| Compound | Symmetry | System | Functional | Remark | Highest Γ-point phonon frequency [cm-1] |
|---|---|---|---|---|---|
| V₃Cr | P4/mmm | - | HISS | without LO-TO splitting | 353 |
| C15 TiCo2 | Fd-3m | +1% biaxial strain in the (110) plane | HSE12 | without LO-TO splitting | 390 |